InGaZnO₄ (amorphous, quench rate = 3 K/ps), O atom (bonded to 1 Ga and 2 Zn; 3.01 Å from the defect) at interstitial H (charge -1; as a hydroxyl; nearest metals Zn at 2.5 Å, Ga at 2.7 Å, Ga at 2.8 Å, Zn at 2.8 Å and In at 2.9 Å)
functional: r²SCAN
remark: not checked against measurements; a learned potential made the glass; metals trap two of the electrons, and in HSE06 such forms are almost never as stable as charge +1; without the cell's charged background, about 0.2 eV higher per unit of positive charge; with the core hole its sign may differ
initial-state chemical shift of the O 1s binding energy from its mean in the defect-free film: -0.36 eV
defect-induced initial-state shift in the O 1s binding energy of the same atom: -0.06 eV

non-crystalline Al₂O₃ with 7.2 F atoms per square nanometre, reaction Al* + 3 F* + 2 C2H6(g) → Al vacancy + AlF(C2H5)2(g) + 2 HF(g) at a top Al atom (originally bonded to 2 O and 2 F), periodic surface cell, 1.11 nm² in area
functional: rev-vdW-DF2//r2SCAN+rVV10
remark: r2SCAN+rVV10 missed its lab check on which materials etch; one patch of a glass that a learned potential made; the surface is metastable, as it has a lower form
total reaction energy per atom removed: 6.57 eV